1. In3Al2As4Sb (space group Imm2), (010) surface, 8.5 Å film: HSEsol+SOC (remark: doubtful: it includes the strain energy of another functional's geometry) γ_surf 0.65 J m⁻²
2. tetragonal Pt4PdZn5 (110) (space group P4/mmm, #123), 4.0 Å thin film: DFT (LDA) (remark: doubtful: it includes the strain energy of another functional's geometry) γ_surf 2.13 J m⁻²